Simulation summary

crystal	system	theory	remark	result
amorphous Si2N2O	Fe on Si's site, mean over sites	HSE06 hybrid DFT	this method failed its lab check in oxides; a learned potential made the glass	transition level above valence band (0/-1) 0.92 eV; transition level below conduction band (0/-1) 3.77 eV; transition level above valence band (-1/-2) 3.22 eV; transition level below conduction band (-1/-2) 1.46 eV
amorphous aluminum-oxygen (40 at.% Al and 60 at.% O)	osmium replacing aluminum, mean over sites	r2SCAN meta-GGA	the same calculation in HSE06 failed its lab check; a learned potential made the glass	transition level above valence band (+3/+2) -0.19 eV; transition level above valence band (+2/+1) 1.01 eV; transition level above valence band (+1/0) 2.10 eV; transition level above valence band (0/-1) 2.96 eV